bare (110) face of molybdenum, reaction TaCl5 → TaCl4* + Cl* at a full inhibitor layer of aniline (bound by aniline → C6H6N* + ½ H2; 2.6 per nm²), cell footprint 1.54 nm² by r2SCAN+rVV10 (remark: an unconfirmed saddle; the inhibitors move aside, over an unknown barrier) => Ta–Cl distance of the forming or breaking bond in the activated complex 3.95 Å, Cl–Mo distance of the forming or breaking bond in the activated complex 3.52 Å
low-density a-InGaZnO4 model with ρ = 4.75 g·cm⁻³, Zn atom (bonded to 4 O; 2.66 Å from the defect) at interstitial H (charge +1; as a hydroxyl; nearest metals Zn at 2.3 Å, Zn at 2.4 Å, In at 2.6 Å, Zn at 2.7 Å and Ga at 2.9 Å) by LAK on r2SCAN geometries (remark: such values missed their lab check; a learned potential made the glass) => C_Q (e²qQ/h) of ⁶⁷Zn -23.8 MHz
amorphous Al2O3 surface bearing 7.2 OH groups per nm², Mo(CO)6 adsorbed on a full inhibitor layer of trichloro(propyl)silane (bound by Si(nPr)Cl3 + H* → SiC3H7Cl2* + HCl; 2.7 per nm²), less one molecule per cell,, cell footprint 1.11 nm², gas pressure set to 10 Pa by transition-state theory on ωB97M-V//r2SCAN+rVV10 (remark: not checked against measurements; one patch of a glass that a learned potential made; the slab has a lower form; with estimated vibrations) => base-10 logarithm of the equilibrium fractional coverage of the intact adsorbate at 250 °C, without reactions -4.7
free-standing (001)-oriented anatase TiO2 film (I41/amd, 6 cation layers thick), clean slab with optimized in-plane lattice vectors, areas as cleaved by r2SCAN+rVV10 (remark: not checked against measurements) => average bond distance in metal layer 1 counting inward from the surface (mean of top and bottom) 1.903 Å, average bond distance in metal layer 2 counting inward from the surface (mean of top and bottom) 1.923 Å, average bond distance in metal layer 3 counting inward from the surface (mean of top and bottom) 1.923 Å
adsorbed CHF3 on TMS-capped α-cristobalite SiO2(101), 2.4 O-TMS/nm² and 2.4 OH/nm², molecular adsorption, coverage 0.61 nm⁻² by ωB97M-V//r2SCAN+rVV10 (remark: not checked against measurements; one of several forms of this termination) => adsorption energy (negative if bound) -0.39 eV
Y-substituted polar orthorhombic ZrO2 with Y on 6.25% of cation sites and 1.56% of the O sites vacant to compensate it, zero external stress, random alloy modelled by one Zr30Y2O63 SQS by DFT (LDA) (remark: not checked against measurements) => Hill bulk modulus, B_H 220 GPa, Hill average of the shear modulus, μ_H 100 GPa
iPr-dad adsorbed on Ni-terminated δ-Ni2Si(100) (axes b < a < c), iPr-dad: 1,4-diisopropyl-1,4-diazabutadiene by rev-vdW-DF2 => ΔZPE_ads 0.03 eV, adsorbate net charge from Bader charge analysis -1.18 e, ΔΦ_ads at an area of 1.57 nm² per adsorbate -0.94 eV, highest harmonic vibrational frequency of the adsorbate 3024 1/cm
O–H⁺ bonded proton at the (100)-plane 180° domain wall in Pca2₁ orthorhombic HfO2, same tetragonal distortion in both domains, no polar-layer offset, q = +1, defect at nonpolar parent coordinates (0.25, 0.75, 0.25), 3-coordinate O site, 51 Å² of DW per defect, DW motion without O leaving its cation tetrahedron by r2SCAN+rVV10 (remark: not checked against measurements; depends on the cell's width) => barrier to domain-wall motion in the defect-free reference, same wall area 0.308 eV